Simulation summary

formula  space group  system  method  remark  result
AlH3Br/W(110)  -  -  RPBE//rev-vdW-DF2  the same calculation in rev-vdW-DF2 missed its lab check  formation energy (against Al(s), HBr(g) and H2(g)) -3.50 eV
a-InGaZnO4 (low density, 5.24 g/cc)  -  Zn atom (bonded to 4 O; 3.87 Å from the defect) at interstitial H (charge -1; as a hydroxyl; nearest metals Zn at 2.4 Å, In at 2.6 Å, In at 3.0 Å, Ga at 3.2 Å and Ga at 3.2 Å)  HSE06 on r2SCAN geometries  such values missed their lab check; a learned potential made the glass; metals trap two of the electrons, and in HSE06 such forms are almost never as stable as charge +1; includes a lasting rearrangement of the glass; the sign means little, as η is near 1  quadrupole coupling C_Q of ⁶⁷Zn 25.4 MHz
cyclo-C(O)CHCHCHCHCHCHCH adsorbed on Cu(111)  -  -  rev-vdW-DF2  this method missed its lab check  formation energy (against H2O(g), CH4(g) and H2(g)) 9.73 eV
tetragonal MoSi2  I4/mmm, No. 139  free-standing 0.39 nm thick (001) film, 3 atomic layers thick, terminated on each side by Si 1.29 Å above the next Mo plane before relaxation, current in the [010] direction at 300 K  RPBE on rescaled r2SCAN geometries  not checked against measurements; the relaxation wasn't fully converged; functionals differ widely on its moments  ballistic conductance per width (Fermi level shifted by -0.2 eV) 7.40 G₀/nm; ballistic conductance per width (Fermi level shifted by -0.1 eV) 7.90 G₀/nm; ballistic conductance per width (Fermi level shifted by +0.1 eV) 7.95 G₀/nm; ballistic conductance per width (Fermi level shifted by +0.2 eV) 6.60 G₀/nm
interstitial In in a-C:H (36 at.% H)  -  q = +1 e, Fermi level in mid-gap, arithmetic mean over the global-minimum sites of the cells  PBEsol on r2SCAN geometries  not checked against measurements; the glass is a bond-switching model  solution energy (against bulk In) 1.86 eV; solution energy (against a free In atom) -0.87 eV
one Zn atom on free-standing monolayer 1H-WSe2 with two neighbouring Se vacancies in the upper face  -  where it lands from above, in a periodic sheet of 79 atoms  HSE06+rVV10 on r2SCAN+rVV10 geometries  -  highest filled level relative to the vacuum (on the atom's side) -5.05 eV; lowest empty level relative to the vacuum (on the atom's side) -4.17 eV
bare α-Al2O3(0001)  -  ordered monolayer of the phosphonic acid C6H7O3P (R-PO(OH)2 → RPO3H* + H*, R = phenyl, H* on a surface anion)  rev-vdW-DF2  this kind of calculation missed its lab check; at one density or more, protons moved, so the layer isn't quite the equation's product; at one density or more, includes a rearrangement of the surface  packing density with the lowest energy per molecule (out of 2.56, 3.41 and 5.11) 2.56 molecules/nm²
the reaction CH3CC* + O* → CH2CC* + OH* on Co(0001)  -  -  rev-vdW-DF2  not checked against measurements  reaction energy (each species adsorbed separately) 0.56 eV
Al(CH3CH(CH3)O)(CH3)2 adsorbed on the aluminum-terminated (110) surface of γ-phase TiAl  -  -  rev-vdW-DF2  this method missed its lab check  adsorption energy (negative if bound) -1.90 eV; formation energy (against Al(s), CH4(g), H2O(g) and H2(g)) 0.70 eV
stepped Ta(110) surface with a single Ru adatom at a close-packed step  -  -  transition-state theory on r2SCAN+rVV10 with PBEsol's prefactor  this method missed its lab check on barriers; the program warned about an electronic state; the slab's magnetism may be an artefact; the prefactor is assumed, and may be tenfold off  rate per path of descending the step by exchange (25 °C) 0.19 s⁻¹; rate per path of descending the step by exchange (100 °C) 75 s⁻¹; rate per path of descending the step by exchange (250 °C) 68000 s⁻¹; rate per path of descending the step by exchange (400 °C) 3e+06 s⁻¹
gaseous Sn(OtBu)4  -  name: tetrakis(tert-butoxo)tin  B2GP-PLYP-D3(BJ)//ωB97X-D3(BJ)  not checked against measurements  vertical ionization energy 9.50 eV; adiabatic ionization energy (the cation is rearranged) 8.24 eV; adiabatic electron affinity 0.88 eV; anion vertical detachment energy 2.35 eV
the transition state of the gas-phase ligand exchange RhCl3 + BH3 → RhHCl2 + BH2Cl  -  singlet path, step 2 of 2  ωB97X-D3(BJ)  -  magnitude of the imaginary frequency 67 cm-1; Rh-B distance (additional bond between the two reactants) 2.03 Å; Rh-B Mayer bond order (additional bond between the two reactants) 0.50; Rh-H distance (additional bond between the two reactants) 1.86 Å; Rh-H Mayer bond order (additional bond between the two reactants) 0.24; total Hirshfeld charge on the first reactant's atoms 0.02 e
the aqueous cleavage of the Ge-O bond of Ge(OH)3-OGe(OH)3 (a cluster model of GeO2) by water (helped by NH3)  -  3 further explicit waters, etchant at 1 mol/L, associative path  ωB97M-V/SMD//B3LYP-D4  this method missed its lab check  Gibbs energy of the reactant complex relative to the separated reactants (25 °C) 8.9 kJ/mol; Gibbs energy of the first transition state relative to the separated reactants (Ge-O forms and H transfer, 25 °C) 24.8 kJ/mol; Gibbs energy of the intermediate relative to the separated reactants (adduct, 25 °C) 2.1 kJ/mol; Gibbs energy of the second transition state relative to the separated reactants (Ge-O breaks, 25 °C) 32.5 kJ/mol; Gibbs energy of the product complex relative to the separated reactants (25 °C) 19.8 kJ/mol
otherwise H-covered 4H-SiC(000-1) with bilayer steps  -  band of the antisymmetric deformation of SiH3 bonded to Si (2 modes per cell) at the reacting site after the step SiH4(g) → SiH3* + H* (at an atom of a step's edge and the lower terrace's nearest (bare Si and bare C); with very narrow terraces), 2.6 nm² cell  DFT (PBEsol)  not checked against measurements; the product may have lower forms; rough, from few k-points  infrared intensity (per cell, summed over both in-plane directions) 88 km/mol
gaseous PHCl  -  name: chlorohydridophosphorus  binary-encounter-Bethe (BEB) theory on Hartree-Fock orbitals with an ωB97M-V threshold  not checked against measurements  total electron-impact ionization cross section at 10 eV 0.101 Å²; total electron-impact ionization cross section at 12 eV 0.423 Å²; total electron-impact ionization cross section at 15 eV 1.30 Å²; total electron-impact ionization cross section at 20 eV 3.10 Å²; total electron-impact ionization cross section at 30 eV 5.37 Å²; total electron-impact ionization cross section at 50 eV 6.96 Å²
OH⁻ formation from TiCl(OH) by gas-phase DEA with loss of neutral TiCl  -  -  ωB97M-V//ωB97X-D3(BJ)  not checked against measurements  thermochemical threshold energy at 0 K 3.53 eV
amorphous SiO2 with 4.1 OH per nm²  -  band of the O-H stretch of OH bonded to Si (2 modes per cell) at the reacting site before the step O-H* + SiPh(OMe)3 → O-SiPh(OMe)2* + MeOH, 1.5 nm² cell  DFT (PBEsol)  one small patch, and a learned potential made the glass  mean length of the stretching bonds 0.970 Å
Ge-S hydrolysis step in acidic wet etching of GeS2 (modeled by the GeH2(OH)-SGeH3 cluster) with aqueous H3O⁺  -  reactants plus 3 explicit H2O, etchant conc. 1 M, direct non-adduct route  r2SCAN-D4/SMD//B3LYP-D4  this method missed its lab check; probably too high, as the hydronium must stay beside the bond  Gibbs energy of the reactant complex relative to the separated reactants (25 °C) 22.9 kJ/mol; Gibbs energy of the transition state relative to the separated reactants (Ge-O forms, Ge-S breaks and 2 H transfers, 25 °C) 90.2 kJ/mol; Gibbs energy of the product complex relative to the separated reactants (25 °C) 50.0 kJ/mol
Ru(0001), with a quarter layer of O in hcp hollows (2×2), after adsorbing 11.9 Cl per nm²  -  removal of one surface atom as RuOCl4(g), 1.01 nm² cell  RPBE//r2SCAN+rVV10  not checked against measurements; a rebuilt layer, which a real surface needn't reach; an upper bound; r2SCAN+rVV10's magnetism here may be an artefact  removal energy (at the easiest site found, with any ligands taken from the surface) 0.69 eV
ionizing collision of an electron with a free SF5Cl molecule producing SF4Cl + F⁺ + 2e  -  -  B2GP-PLYP-D3(BJ)//ωB97X-D3(BJ)  not checked against measurements  thermochemical threshold energy at 0 K 21.17 eV
substitutional Fe on the Al site at the 180° domain wall lying in the (21-30) plane of wurtzite AlN  -  array of kinks spaced 2.5 cells apart on an IDB*, wall moves as the kinks move, defect of charge 0, wall area 82 Å²/defect  LDA on r2SCAN+rVV10 geometries  not checked against measurements  binding energy to the wall (positive if they attract) 0.029 eV; size of its energy difference between the two domains 0.000 eV
amorphous Ga-Zn oxide (Ga:Zn = 5:1)  -  Ga atom (bonded to 5 O; 3.92 Å from the defect) at an O vacancy holding one H (charge -1; as H on metal; the missing O was bonded to 2 Ga and 1 Zn; nearest metals Ga at 1.2 Å, Ga at 1.8 Å, Zn at 2.5 Å, Ga at 3.3 Å and Ga at 3.3 Å)  r2SCAN meta-GGA  not checked against measurements; a learned potential made the glass; metals trap two of the electrons, and in HSE06 such forms are almost never as stable as charge +1; without the cell's charged background, about 0.2 eV higher per unit of positive charge; with the core hole its sign may differ  initial-state Ga 1s binding-energy shift (relative to its element's mean in the defect-free film) -0.12 eV; initial-state Ga 1s binding-energy shift (relative to the same atom without the defect) -0.25 eV
H interstitial in amorphous In-Zn-O (In:Zn = 5:1)  -  Fermi level at the conduction band edge, relative to ½H2  HSE06 hybrid DFT  a learned potential made the glass; not checked against measurements  standard deviation over samples of the formation energy at the most stable site (charge +1) 0.06 eV; standard deviation over samples of the formation energy at the most stable site (charge -1, counting only the hydride at -1) 0.13 eV
Si dangling bond (backed by three O) with added H near the interface of SiO2 on Si(001) (model 2)  -  2.6 Å deep in a-SiO2, measured from interface 1  r2SCAN meta-GGA  one site in one model; shallow levels aren't counted; a lower structure may be missing  stable charge across the gap of Si 0.00 e